First-principles data

Within optB88-vdW, cubic WPd7 (Fm-3m, No. 225) is found to have a DOS within ~0.2 eV of EF of 1.023 states/eV per atom. Within rSCAN, TiNb4N5 (C2/m) is found to have a DOS within ~0.2 eV of EF of 0.416 states/eV per atom. Within DFT-LDA, hexagonal Ca3Au2AgTl3 (P-62m, No. 189) (under biaxial strain of +3% in the (0001) plane) (remark: doubtful) is found to have a DOS within ~0.2 eV of EF of 0.587 states/eV per atom. Within GGA-PBEsol, orthorhombic Hf2NbC2N (Imm2, No. 44) is found to have a DOS within ~0.2 eV of EF of 0.283 states/eV per atom. Within rev-vdW-DF2, tetragonal In2GaTe2S (P4mm, No. 99) (at p = 3 GPa) is found to have a DOS within ~0.2 eV of EF of 0.387 states/eV per atom. Within HSE, orthorhombic MoNiAg2Al6 (Amm2, No. 38) (-2% uniaxial deformation along [100]) is found to have a DOS within ~0.2 eV of EF of 0.205 states/eV per atom, a strain energy of 2.858 meV atom⁻¹ and a σ (uniaxial, tension positive) of -2.874 GPa. Within GGA-PBEsol, tetragonal La2NiAl4Ge2 (I4/mmm, No. 139) (under biaxial strain of -1.2% in the (100) plane) is found to have a DOS within ~0.2 eV of EF of 0.498 states/eV per atom, a strain energy of 3.231 meV atom⁻¹ and a mean in-plane stress (negative in compression) of -2.253 GPa. tetragonal Ba6MgCu (I4/mmm, No. 139) was studied in MS-B86bl, where its DOS within ~0.2 eV of EF equals 1.220 states/eV per atom. tetragonal NbCo2Fe (P4/mmm, No. 123) was studied in WC (remark: not the ground state), where its DOS within ~0.2 eV of EF equals 0.863 states/eV per atom, its mean magnitude of the group velocity on the Fermi surface equals 3.173 10⁵ m/s, its spin polarization P close to the Fermi level equals -23.20 % and its maximum local spin moment equals 2.684 μ_B. Within GGA-PBEsol, Pd8TeSe (C2) (+1% biaxial strain in the (001) plane) is found to have a DOS within ~0.2 eV of EF of 0.688 states/eV per atom, a strain energy of 1.028 meV atom⁻¹ and a mean in-plane stress (negative in compression) of 1.050 GPa. tetragonal PtNi2Si6 (I4/mmm, No. 139) was studied in r²SCAN, where its DOS within ~0.2 eV of EF equals 0.261 states/eV per atom. Within DFT-LDA, orthorhombic V3C2 (Cmcm, No. 63) is found to have a DOS within ~0.2 eV of EF of 0.481 states/eV per atom. Within DFT-LDA, 1T-SiTe2 (+1.2% uniaxial deformation along [1-100]) is found to have a DOS within ~0.2 eV of EF of 0.472 states/eV per atom, a mean magnitude of the group velocity on the Fermi surface of 5.541 10⁵ m/s, a strain energy of 0.847 meV atom⁻¹ and a σ (uniaxial, tension positive) of 0.679 GPa. tetragonal Co2PtCu (P4mm, No. 99) was studied in GGA-PBEsol, where its DOS within ~0.2 eV of EF equals 0.884 states/eV per atom, its mean magnitude of the group velocity on the Fermi surface equals 3.458 10⁵ m/s, its spin polarization P close to the Fermi level equals -53.95 %, its maximum local spin moment equals 1.702 μ_B, its magnetocrystalline anisotropy energy E_MCA (positive favors an easy axis) equals -0.036 meV atom⁻¹ and its magnetocrystalline anisotropy energy per unit volume (positive values favor an easy axis) equals -0.481 MJ/m³. Within GFN1-xTB (tight binding), monoclinic Ge3Si2C (Cm, No. 8) (under biaxial strain of -2% in the (001) plane) is found to have a DOS within ~0.2 eV of EF of 0.067 states/eV per atom, a strain energy of 8.768 meV atom⁻¹ and a mean in-plane stress (negative in compression) of -3.689 GPa. monoclinic AuPTe (Cm, No. 8) was studied in MGGAC, where its DOS within ~0.2 eV of EF equals 0.247 states/eV per atom and its mean magnitude of the group velocity on the Fermi surface equals 6.788 10⁵ m/s. Within r²SCAN, tetragonal Cr4Ru (I4/m, No. 87) (-3% (100) biaxial strain, out-of-plane dimension fixed) is found to have a DOS within ~0.2 eV of EF of 1.008 states/eV per atom, a strain energy of 47.35 meV atom⁻¹ and a mean in-plane stress (negative in compression) of -23.19 GPa. orthorhombic SrMg2Hg6 (Immm, No. 71) (+3.6% (001) biaxial strain, out-of-plane dimension fixed) was studied in GGA-PBEsol, where its DOS within ~0.2 eV of EF equals 0.385 states/eV per atom and its mean in-plane stress (negative in compression) equals 2.603 GPa. Within r²SCAN, orthorhombic TaV2 (Cmmm, No. 65) (+0.8% uniaxial deformation along [100]) is found to have a DOS within ~0.2 eV of EF of 1.525 states/eV per atom, a strain energy of 0.457 meV atom⁻¹ and a σ (uniaxial, tension positive) of 0.983 GPa. Within WC, L10 AuCu (P4/mmm) is found to have a DOS within ~0.2 eV of EF of 0.278 states/eV per atom and a mean magnitude of the group velocity on the Fermi surface of 9.593 10⁵ m/s. Within DFT-LDA, NbPbAs (P4/nmm) is found to have a DOS within ~0.2 eV of EF of 0.523 states/eV per atom. Within OFR2, orthorhombic Ge5Si4C (Imm2, No. 44) is found to have a DOS within ~0.2 eV of EF of 0.085 states/eV per atom. Within LAK, orthorhombic CaYAg2Ga4 (Amm2, No. 38) (-3% uniaxial deformation along [100]) is found to have a DOS within ~0.2 eV of EF of 0.276 states/eV per atom. orthorhombic Hf2MoAs6 (C222, No. 21) was studied in r²SCAN (remark: doubtful), where its DOS within ~0.2 eV of EF equals 0.509 states/eV per atom.